DFT results

Crystal; Symmetry; System; Theory; Remark; log₁₀[Φ/(atoms m⁻¹ s⁻¹)] at 100 °C; log₁₀[Φ/(atoms m⁻¹ s⁻¹)] at 400 °C; log₁₀[Φ/(atoms m⁻¹ s⁻¹)] at 800 °C
NiSi (nickel monosilicide); #62; migration of the C interstitial, parallel to [100], where diffusion is fastest, CH4 and H2 partial pressures of 1 bar each, dilute-solution approximation, ignoring compound formation; PBEsol + harmonic transition-state theory on rescaled r2SCAN geometries and vibrations; "not checked against measurements; one hop wasn't confirmed by a DFT saddle, so a barrier may be higher; reaching this path from the most stable site may cost more"; -39.5; -9.5; 4.6
TiSi2 (titanium disilicide); #70; migration of the I interstitial, stable configuration: substitutional I plus the Si it ejects, parallel to [001], the direction of highest diffusivity, shortest cell edge a, longest c, in 1 bar HI and an equal pressure of H2, treated as a dilute solid solution with no compound phases forming; r2SCAN + harmonic transition-state theory; "not checked against measurements; the small cell strains the interstitial, raising its energy; the small cell strains the saddle, raising its energy; one saddle of the network is mostly a move of host atoms, with an assumed prefactor; one hop wasn't confirmed by a DFT saddle, so a barrier may be higher"; -90.3; -42.5; -20.3
ZrSi2 (zirconium disilicide); #63; migration of the F interstitial, parallel to [100], where diffusion is fastest, HF and H2 partial pressures of 1 bar each, dilute-solution approximation, ignoring compound formation; r2SCAN+rVV10 + harmonic transition-state theory on rescaled r2SCAN geometries and vibrations; not checked against measurements; -14.8; -0.2; 6.6
ZrN; Fm-3m; S migration by the interstitial mechanism, at rest S takes a site of N and pushes that atom out, under 1 bar each of H2S and H2, as if the solution stayed dilute and no compound formed; r2SCAN+rVV10 + harmonic transition-state theory on rescaled r2SCAN geometries and vibrations; "not checked against measurements; the lowest interstitial has a host atom off its site, which may take a high barrier to reach; in the undisturbed crystal it would dissolve less, bind to vacancies much more strongly and perhaps move faster; the small cell strains the interstitial, raising its energy; the small cell strains the saddle, raising its energy; a lower path may have been missed"; -96.2; -44.6; -20.5